NaMn₂CrO₆ in C2/m / r2SCAN+rVV10 (remark: the magnetic order is undecided) / maximum magnetic moment on an individual atom 2.48 Bohr magnetons / μ0M 0.31 T / magnetic energy difference ΔE = E_other − EFM (lowest-energy other order) -10 meV per magnetic atom
RbCo₂O₄ in I4̄ / HSE06 / average volume per atom 18.0 Å³ per atom
RbHg2F6 in P4/m / r2SCAN / magnetic moment 0.00 Bohr magnetons per atom
LiInTiO₄ in Imma / r2SCAN / theoretical energy band gap 3.06 eV
Cs2PtC2 in P-3m1 / HSE06 / theoretical energy band gap 1.93 eV
ZnFeCrO4 in Imma / PBEsol+DMFT at 600 K / relative spectral weight of the magnetic ions at the poorer edge of that gap 13 %
Pa₂Ti in R3̄m / optB86b-vdW / average volume per atom 22.0 Å³ per atom
Tl3BrF2 in Cmcm / HSEsol / enthalpy of formation -1.40 eV/atom
SiO₂ (silica) in I4̄2d / PBEsol, Reuss's bound at 300 K / PBEsol Reuss bulk modulus KR at 300 K 186 GPa; vs measured: SiO2 (amorphous, silica glass): bulk modulus = 37 GPa
Hf4Ta2O13 in P-1 / r2SCAN / average volume per atom 10.6 Å³ per atom
Ga₂CrVO₆ in R3 / PBE / enthalpy of formation -1.90 eV/atom
Fe₃Co₄Al in Im3̄m / PBE / maximum magnetic moment on an individual atom 2.81 Bohr magnetons / μ0M 1.79 T / magnitude of the spin polarization at the Fermi level 25 % / magnetic energy difference ΔE = E_other − EFM (lowest-energy other order) 137 meV per magnetic atom